Relaxed structures from a DFT study of the aqueous oxidation of the Ge-Ge bond of GeH2(GeH3)-GeH3 (a cluster model of germanium) by H2O2; no further explicit waters, one-step oxidation

They can include metastable forms and fragments. Learned potentials proposed many of the starting structures.

The reactants' complex (3 Ge, 10 H and 2 O atoms, singlet), relaxed in B3LYP-D4 in a continuum of water:
15
pbc="F F F"
Ge 1.702 1.066 -0.863
Ge 1.154 -0.746 0.668
Ge -0.861 -0.285 1.959
O -1.745 -0.997 -1.791
O -2.081 0.396 -1.88
H 3.016 0.785 -1.622
H 1.856 2.394 -0.095
H 0.596 1.27 -1.925
H 2.341 -0.936 1.64
H 0.986 -2.067 -0.114
H -2.122 -0.454 1.083
H -0.989 -1.248 3.158
H -0.847 1.161 2.494
H -1.803 -1.168 -0.832
H -1.203 0.827 -1.879

The products' complex (3 Ge, 10 H and 2 O atoms, singlet), relaxed in B3LYP-D4 in a continuum of water:
15
pbc="F F F"
Ge -0.432 2.314 -1.053
Ge 0.444 0.056 -1.342
Ge -1.415 -1.235 0.995
O 2.373 -1.056 1.805
O 0.184 -0.881 0.206
H -1.969 2.284 -0.955
H -0.028 3.191 -2.254
H 0.14 2.935 0.236
H -0.268 -0.737 -2.459
H 1.972 -0.002 -1.529
H -2.037 0.104 1.427
H -1.055 -2.127 2.192
H -2.295 -1.961 -0.037
H 2.81 -1.882 1.55
H 1.576 -1.005 1.219
